Simulation summary

At the LDA level, TiPdPt2Si3Ge [Pm] (remark: doubtful: it includes the strain energy of another functional's geometry) shows a formation energy referenced to the Pm phases of TiPt$_{3}$Si$_{3}$Ge and TiPd$_{3}$Si$_{3}$Ge of -6.731 meV atom⁻¹.